Simulation summary

R-3 CaSnF6(01-12) on P21/c Ba2TiO4(001) / r2SCAN+rVV10 with HSE06 band edges / valence offset (film less substrate) -4.61 eV / conduction offset (film less substrate) -2.40 eV
monolayer WSSe (Se side down) on Au(110) / r2SCAN+rVV10 / unrelaxed work of separation 0.719 J/m² / spacing 2.673 Å / work function of the contact 5.079 eV / change of vacuum level on adding the sheet -0.159 eV
AlSb(001)/Nb2AlC interface / r2SCAN with HSE06 band edges (remark: this method failed its lab check) / electron barrier 0.58 eV / hole barrier 0.99 eV
Pd(001)–SrO(110) interface / r2SCAN+rVV10 with HSE06 band edges / electron barrier 2.37 eV